Relaxed structures from a DFT study of the reaction O-H* + O-Sn(tBu)(NMe2)2* → (O)2Sn(tBu)(NMe2)* + HNMe2 (later ligand exchange; following O-H* + Sn(tBu)(NMe2)3 → O-Sn(tBu)(NMe2)2* + HNMe2; the grafted Sn is bonded to one O of the surface) on hydroxylated rutile SnO2(110), with 4.7 terminal OH and 4.7 bridging OH per nm²

They can include metastable forms and reference structures, such as a clean host or a free molecule. Learned potentials proposed many of the starting structures, and made any amorphous part.

A slab (C6H37NO108Sn49), relaxed in r2SCAN+rVV10 with the first 90 atoms held:
201
Lattice="11.7086 0 0 4.0184 10.9974 0 0 0 32.5" pbc="T T F"
H 0.828 0.143 6.003
H 3.453 1.976 6.006
H 6.062 3.806 6
H 8.692 5.643 6.003
H 11.317 7.475 6.007
H 13.927 9.304 6.001
O 2.922 1.295 6.444
O 5.537 3.125 6.444
O 8.164 4.962 6.444
O 10.786 6.794 6.445
O 13.402 8.622 6.445
O 4.319 10.459 6.444
H 6.565 1.755 6.693
H 9.187 3.588 6.692
H 11.807 5.422 6.694
H 2.718 7.256 6.695
H 5.341 9.089 6.694
H 7.963 10.921 6.693
O 7.095 1.01 7.107
O 9.716 2.843 7.107
O 12.337 4.676 7.109
O 3.249 6.51 7.108
O 5.871 8.343 7.108
O 8.492 10.176 7.108
O 9.669 0.12 8.24
O 12.29 1.953 8.241
O 3.202 3.786 8.242
O 5.824 5.618 8.24
O 8.445 7.452 8.241
O 11.066 9.284 8.242
Sn 2.659 1.777 8.392
Sn 5.279 3.61 8.392
Sn 7.901 5.443 8.391
Sn 10.522 7.275 8.392
Sn 13.143 9.109 8.392
Sn 4.056 10.942 8.392
Sn 8.5 1.793 8.464
Sn 11.122 3.626 8.466
Sn 2.034 5.459 8.466
Sn 4.655 7.292 8.465
Sn 7.277 9.125 8.466
Sn 9.898 10.958 8.466
O 4.719 1.633 8.638
O 7.339 3.466 8.635
O 9.961 5.299 8.638
O 12.582 7.132 8.638
O 3.494 8.965 8.635
O 6.116 10.798 8.637
O 7.262 0.776 9.745
O 9.883 2.609 9.745
O 12.504 4.442 9.746
O 3.417 6.274 9.746
O 6.038 8.107 9.745
O 8.659 9.94 9.746
O 11.658 0.071 10.449
O 5.192 3.738 10.449
O 7.813 5.57 10.449
O 2.571 1.904 10.45
O 10.434 7.403 10.45
O 13.056 9.236 10.45
Sn 1.314 0.911 11.747
O 5.114 1.058 11.712
Sn 3.936 2.744 11.747
O 7.735 2.891 11.712
Sn 6.556 4.577 11.747
O 10.356 4.724 11.713
Sn 9.178 6.41 11.747
O 12.977 6.557 11.713
Sn 11.799 8.243 11.747
O 3.89 8.39 11.713
Sn 14.42 10.076 11.748
O 6.511 10.223 11.714
Sn 7.173 0.904 11.802
Sn 9.794 2.737 11.802
Sn 12.415 4.57 11.802
Sn 3.328 6.403 11.802
Sn 5.949 8.236 11.802
Sn 8.57 10.069 11.802
O 9.226 0.759 11.857
O 11.847 2.592 11.857
O 2.76 4.425 11.858
O 5.381 6.258 11.858
O 8.002 8.091 11.858
O 10.623 9.924 11.857
O 2.657 1.782 13.054
O 5.278 3.615 13.054
O 7.899 5.448 13.054
O 10.52 7.28 13.054
O 13.141 9.114 13.054
O 4.054 10.947 13.054
O 7.123 0.979 13.845
O 9.744 2.811 13.849
O 12.366 4.624 13.845
O 3.289 6.46 13.839
O 5.919 8.299 13.846
O 8.517 10.137 13.847
O 9.645 0.168 15.042
O 11.036 9.329 15.039
Sn 5.844 0.011 15.147
Sn 11.692 0.011 15.118
Sn 2.604 1.844 15.107
O 12.26 1.991 15.069
Sn 5.23 3.678 15.097
O 3.173 3.826 15.061
Sn 7.857 5.516 15.098
Sn 13.704 5.506 15.133
O 5.8 5.66 15.056
Sn 4.632 7.346 15.13
Sn 10.483 7.353 15.113
O 8.426 7.497 15.072
Sn 13.096 9.18 15.094
O 4.661 1.696 15.186
Sn 8.468 1.844 15.157
O 7.289 3.531 15.189
Sn 11.088 3.677 15.157
O 9.915 5.367 15.194
O 12.536 7.186 15.154
O 3.454 9.022 15.164
Sn 7.244 9.176 15.162
O 6.06 10.856 15.193
O 7.193 0.863 16.444
O 3.357 6.372 16.421
O 9.828 2.704 16.454
O 12.453 4.533 16.455
O 5.969 8.187 16.461
O 8.587 10.042 16.451
O 13.043 9.257 17.114
O 11.605 0.08 17.187
O 2.512 1.939 17.175
O 5.14 3.788 17.152
O 7.784 5.633 17.154
O 10.46 7.458 17.179
O 5.058 1.124 18.299
O 7.681 2.953 18.274
O 10.33 4.781 18.319
O 12.97 6.603 18.346
O 6.444 10.255 18.342
Sn 3.896 2.777 18.434
Sn 6.534 4.607 18.414
Sn 3.288 6.461 18.441
Sn 9.177 6.46 18.421
Sn 1.255 0.926 18.464
Sn 7.127 0.965 18.503
Sn 9.752 2.801 18.513
Sn 12.384 4.633 18.515
Sn 5.94 8.266 18.525
Sn 11.813 8.326 18.503
O 3.88 8.42 18.453
Sn 8.52 10.141 18.507
Sn 14.331 10.097 18.494
O 9.179 0.831 18.594
O 2.755 4.459 18.646
O 5.343 6.252 18.628
O 8.015 8.127 18.591
O 10.567 9.977 18.625
O 11.834 2.639 18.663
O 11.655 0.013 19.795
O 2.677 1.729 19.817
O 5.307 3.574 19.807
O 7.937 5.409 19.783
O 10.544 7.241 19.82
O 13.115 9.147 19.758
H 3.206 0.98 20.215
H 5.838 2.82 20.199
H 8.466 4.66 20.187
H 11.075 6.514 20.236
O 6.878 1.448 20.467
O 9.46 3.245 20.475
O 12.225 5.11 20.495
O 5.978 8.329 20.533
O 8.253 10.557 20.48
O 3.196 6.649 20.552
H 4.017 10.481 20.681
H 8.855 2.581 20.84
H 7.711 9.84 20.841
H 6.355 0.755 20.894
H 2.385 6.244 20.909
H 11.732 4.421 20.96
Sn 4.525 7.763 21.671
H 6.411 5.268 21.905
H 13.46 9.314 21.943
N 3.816 9.683 22.069
H 3.983 4.685 22.293
H 5.798 10.271 22.507
H 13.895 10.923 22.506
C 14.161 9.862 22.573
H 0.547 0.504 22.802
H 7.187 6.568 22.802
C 6.428 5.786 22.865
C 4.784 10.43 22.883
C 4.017 5.214 23.247
C 5.055 6.331 23.242
H 3.012 5.575 23.481
H 6.744 5.065 23.631
H 14.063 9.557 23.624
H 4.747 10.16 23.946
H 4.292 4.487 24.021
C 5.094 7.057 24.582
H 5.838 7.856 24.596
H 4.125 7.483 24.852
H 5.369 6.341 25.367
